When IrNiCu4Ga4 (space group P4mm) (-1.5% uniaxial strain along [001]) is calculated with PBEsol, the atomic volume is 12.8 Å³/atom.